DFT results

the gas-phase dissociative ionization e⁻ + InBr3(CO) → InBr2(CO) + Br⁺ + 2 e⁻ by ωB97M-V//ωB97X-D3(BJ) (remark: not checked against measurements) -> thermochemical threshold energy at 0 K 14.94 eV
CdH$_2$⁻(g) → CdH⁻(g) + H(g) by ωB97M-V//ωB97X-D3(BJ) (remark: not checked against measurements; the ion is at best metastable) -> dissociation energy at 0 K 1.92 eV
beta-ZrF$_4$ (100), reaction Zr(CF3COO)* + 3 F* → Zr vacancy + ZrF3(CF3COO)(g) at a top Zr atom (originally bonded to 6 F), 1.54 nm² cell by ωB97M-V//r2SCAN+rVV10 (remark: not checked against measurements) -> desorption energy of the etch product 4.18 eV
4H-SiC in P6$_3$mc, P replacing Si paired with an O interstitial, in its lowest form at each charge by r²SCAN (remark: not checked against measurements) -> relaxation volume (charge +1, Fermi level at the valence band top) 7.5 Å³, relaxation volume (charge +1, Fermi level at the conduction band bottom) 7.8 Å³, slope of the formation energy with tensile biaxial strain in the (001) plane (charge +1, Fermi level at the valence band top) -29 meV/%, slope of the formation energy with tensile strain under uniaxial stress along [100] (charge +1, Fermi level at the valence band top, minimum over orientations) -35 meV/%, slope of the formation energy with tensile strain under uniaxial stress along [100] (charge +1, Fermi level at the valence band top, maximum over orientations) 20 meV/%
transition state in the aqueous cleavage of the Sc-O bond of ScF2(H2O)-OSc(OH)2(H2O) (a cluster model of Sc2O3) by acid hydrolysis with H3O⁺, 3 further explicit waters, etchant at 1 mol/L, hydrolysis; at this point: Sc-O breaks by ωB97M-V/SMD//B3LYP-D4 -> Sc-O Wiberg bond order (bond to the leaving group) 0.07, intrinsic atomic orbital charge on the central Sc 1.50 e, intrinsic atomic orbital charge on the leaving O -0.86 e
AlNi in Pm$\bar{3}$m, W replacing Al by r²SCAN (remark: not checked against measurements) -> formation energy relative to that of W's most stable site (extreme Ni-rich limit, where a native defect costs no energy) 0.00 eV, formation energy relative to that of W's most stable site (extreme Al-rich limit, where a native defect costs no energy) 0.57 eV, formation energy relative to that of W's most stable site (chemical potentials midway between their two extremes) 0.00 eV
a-InGaO (In:Ga = 1:1), Ga atom (neighbours O at 1.81, 1.82 and 1.86 Å; H at 1.58 Å; nearest metal Ga at 2.88 Å; 1.58 Å from the defect) at an O vacancy holding one H (charge -1; as H on metal; the missing O was bonded to 3 In and 1 Ga; nearest metals In at 2.0 Å, Ga at 2.1 Å, In at 2.2 Å, In at 2.4 Å and Ga at 3.2 Å) by HSE06 ΔSCF on r2SCAN geometries (remark: not checked against measurements; a learned potential made the glass; it may ionize in a larger cell; metals trap two of the electrons, and in HSE06 such forms are almost never as stable as charge +1; without the cell's charged background, about 0.2 eV higher per unit of positive charge) -> core-level Ga 2p binding-energy shift (relative to its element's mean in the defect-free film) -0.26 eV
initially clean Rh(100) after adsorption of 7.0 O atoms per nm², removal of one surface atom as Rh(g), 1.15 nm² cell by RPBE//r2SCAN+rVV10 (remark: not checked against measurements; an upper bound; r2SCAN+rVV10's magnetism here may be an artefact) -> removal energy (at the easiest site found, with any ligands taken from the surface) 5.63 eV